Computed values

Task: estimate the DFT-PBEsol result for tetragonal BaRu2Sb2S (P4/mmm, tetragonal).
Answer: density of electronic states g(E) within roughly 0.2 eV on either side of the Fermi level 0.867 states/eV per atom, spin polarization near the Fermi level -4.63 % and maximum local spin moment 0.590 μ_B

Task: estimate the DFT-PBEsol result for KLaTiNbO6 (F-43m) (at 2.5 GPa).
Answer: density of electronic states g(E) within roughly 0.2 eV on either side of the Fermi level 0.205 states/eV per atom